Q: What does PBEsol give for Nd4MgIr (space group F-43m)?
A: The enthalpy of formation is -0.33 eV per atom.

Task: estimate the r2SCAN result for CsNbN2 (space group Fd-3m).
Answer: enthalpy of formation -1.00 eV per atom

Q: What does r2SCAN give for ZrAl2Si (space group I4/mmm)?
A: The enthalpy of formation is -0.47 eV per atom.

Task: estimate the r2SCAN result for W31Ru (space group Fm-3m) (no spin).
Answer: enthalpy of formation 0.03 eV per atom

Q: What does r2SCAN+U give for cubic CsFeO2?
A: The enthalpy of formation is -1.76 eV per atom.

Q: What does HSEsol give for Cu2HgGeTe2Se2 (space group C2)?
A: The enthalpy of formation is -0.28 eV per atom.

Q: What does r2SCAN give for Ni3RhSi4 (space group Pm)?
A: The enthalpy of formation is -0.56 eV per atom.

In the lab, Na2W2O7 (Cmce) shows a formation enthalpy of -2401 kJ/mol.
Task: estimate the r2SCAN result for Na2W2O7 (space group Cmc21).
Answer: enthalpy of formation -2.33 eV per atom

Task: estimate the r2SCAN result for PrPt4B (space group P6/mmm).
Answer: enthalpy of formation -0.85 eV per atom

Q: What does r2SCANh give for Ba15FeP48 (space group P1)?
A: The enthalpy of formation is -0.77 eV per atom.

Task: estimate the HSE06 result for CuGa5O8 (space group F-43m).
Answer: enthalpy of formation -1.73 eV per atom

Task: estimate the r2SCAN0 result for Y8Al7CrO24 (space group P-1).
Answer: enthalpy of formation -3.66 eV per atom

Task: estimate the r2SCANh result for Zn16Ti7SiO32 (space group C2).
Answer: enthalpy of formation -2.37 eV per atom

Task: estimate the r2SCAN result for Zr2Cu2In (space group P4/mbm) (NSP calculation).
Answer: enthalpy of formation -0.32 eV per atom

Task: estimate the HSEsol result for Tl23CuMg4Cl32 (space group Cmmm).
Answer: enthalpy of formation -1.20 eV per atom

Task: estimate the r2SCAN result for Gd4N2Se3 (space group C2/m).
Answer: enthalpy of formation -2.05 eV per atom